First-principles data

Crystal & Case & Method & Remark & Segregation energy from the film's middle (negative if favorable) [eV per Sc] \\
\hline
a free-standing (100) film of 6 cation layers cut from β (C2/m) Ga2O3 & indexed on a 12.2 × 3.0 × 5.8 Å cell, 2×1 cell, bare, doped with 1 Sc for Ga per 35 Å² cell, dopants in the second cation layer & r²SCAN+rVV10 & this method missed its lab check & -0.059 \\
a free-standing (110) film of 6 cation layers cut from rutile (P42/mnm) GeO2 & 2×1 cell, bare, doped with 2 Sc for Ge and 1 O vacancy per 36 Å² cell, dopants in the second cation layer & r²SCAN on r²SCAN+rVV10 geometries & the same calculation in r2SCAN+rVV10 missed its lab check & -0.237 \\